Calculated properties

Calculations on Ti3CBi in #63 with r2SCAN+rVV10 yield a ρ of 7.58 g/cc, an energy above the lowest-energy combination of other phases of -21 meV atom⁻¹, a cohesive energy Ec of 5.62 eV/atom and a DOS at the Fermi level of 0.57 per eV per atom.
With r2SCAN meta-GGA, we obtain for Sr4GeN4 in C2/c a ρ of 4.87 g/cc, an energy above the lowest-energy combination of other phases of 24 meV atom⁻¹ and a cohesive energy Ec of 4.12 eV/atom.